* wurtzite AlN, H–Sc defect pair (H_i–Sc_Al), charge 0, spin 1/2, about Cs symmetry, nucleus: Sc with 1 H at 2.03 Å and 4 N at 2.05 to 2.11 Å, part of the defect, 2.03 Å from the atom with the most spin: r²SCAN on HSE06 geometries (remark: this charge is never the stable one) net spin within the atom's Voronoi cell 0.023 electrons
* hafnium oxide (HfO2) (space group Pca2_1, #29), Si–Al defect pair (SiHf–AlHf), charge 0, spin 1/2, about C1 symmetry, nucleus: Hf with 7 O at 2.05 to 2.41 Å, 2.41 Å from the atom with the most spin: HSE06 hybrid DFT (remark: a lower, rearranged state exists; the electron may be partly the host's own) net spin within the atom's Voronoi cell -0.006 electrons, N_d↑ − N_d↓ in the atom's PAW sphere -0.004 electrons